Computed values

the gas-phase protolysis MoF6 + HI → MoF5I + HF by ωB97X-D3(BJ) => r_Mo–I (new bond in product 1) 2.58 Å, Mayer bond order of the new Mo-I bond in the first product 1.40, Hirshfeld charge of Mo in the first product 1.00 e, H-F distance (new bond, second product) 0.93 Å, BO_Mayer(H–F) of the new bond in product 2 0.97
intermediate minimum on the potential energy surface for the gas-phase ligand exchange MoO2I2 + AlH3 → MoH(O)2I + AlH2I, in the singlet state, with the new bonds and those yet to be cleaved by ωB97X-D3(BJ) => Mo–I separation for the bond that undergoes scission in the reaction 2.80 Å, molybdenum-iodine bond order from Mayer analysis for the bond that the reaction breaks 0.71, Al–H separation for the bond that undergoes scission in the reaction 1.71 Å, aluminum-hydrogen bond order from Mayer analysis for the bond that the reaction breaks 0.39, r(Mo–H) for the bond made in the reaction 1.81 Å, Mayer bond order of the new Mo–H bond made by the reaction 0.50
reactant complex of the gas-phase ligand exchange MoO2I2 + SiH3N(CH3)2 → MoO2(N(CH3)2)I + SiH3I, spin singlet by ωB97X-D3(BJ) => Mo–I separation for the bond that undergoes scission in the reaction 2.68 Å, molybdenum-iodine bond order from Mayer analysis for the bond that the reaction breaks 0.97, Si–N separation for the bond that undergoes scission in the reaction 1.81 Å, silicon-nitrogen bond order from Mayer analysis for the bond that the reaction breaks 0.80, r(Mo–N) for the bond made in the reaction 2.32 Å, Mayer bond order of the new Mo–N bond made by the reaction 0.42
MoI4 + SiH3 → MoI3 + SiH3I (abstraction, gas phase) by ωB97X-D3(BJ) => first reactant's reacting Mo–I bond length 2.53 Å, Mayer bond order of the reacting Mo-I bond in the first reactant 1.28, net charge on the Mo atom in reactant 1 by Hirshfeld partitioning 0.34 e
gaseous MoO2I by PBE0-D3(BJ) => center-to-ligand Mo-I distance 2.606 Å, center-to-ligand Mo-O distance 1.671 Å, net atomic charge of the central Mo (IAO analysis) 1.32 e, partial atomic charge of the central Mo by Bader partitioning 2.02 e
gas-phase abstraction TS for MoI4 + H → MoI3 + HI, quartet path by ωB97X-D3(BJ) => bond-breaking Mo···I distance 2.74 Å, Mayer bond order for the Mo-I bond being cleaved 0.77, r(H–I) for the bond being formed 1.82 Å, Mayer bond order (MBO) of the H–I bond being formed 0.51
gas-phase protolysis MoH2Cp2 + HI → MoHCp2I + H2 by ωB97X-D3(BJ) => r_Mo–I (new bond in product 1) 2.78 Å, Mayer bond order of the new Mo-I bond in the first product 0.86, Hirshfeld charge of Mo in the first product 0.39 e, distance between the two newly bonded H atoms in the second product 0.76 Å, Mayer bond order (MBO) of the H–H bond formed in the second product 1.00
gas-phase protolysis MoH2Cp2 + HI → MoH2CpI + CpH by ωB97X-D3(BJ) => r_Mo–I (new bond in product 1) 2.57 Å, Mayer bond order of the new Mo-I bond in the first product 1.07, Hirshfeld charge of Mo in the first product 0.35 e, H-C distance (new bond, second product) 1.11 Å, BO_Mayer(H–C) of the new bond in product 2 0.92